Computed values

When a defect pair of a substitutional Pt dopant and F at an interstitial site (Pt_Si–F_i) in elemental silicon (charge 0, spin 1/2, about Cs symmetry, nucleus: Si with 4 Si at 2.35 to 2.37 Å, 3.81 Å from the atom with the most spin, mean of 2 alike) is calculated with PBEsol on HSE06 geometries (remark: not a gapped ground state in this method; sensitive to the k-mesh; the isotropic part lacks core polarization), the isotropic ²⁹Si hyperfine parameter A_iso is -19.6 MHz and the ²⁹Si dipolar hyperfine coupling T (A∥ = a_iso + 2T) is -2.26 MHz.